Computed values

We ran SevenNet-0 (machine-learned potential) on orthorhombic SrPtCuAl5 [Imm2] and found that its bulk modulus B_0 is 82 GPa. We ran PET-OMat-S (machine-learned potential) on the tetragonal Ti2Nb2CN3 (110) surface [P4mm] (4.3-Å-thick slab) and found that its surface energy is 1.10 J m-2.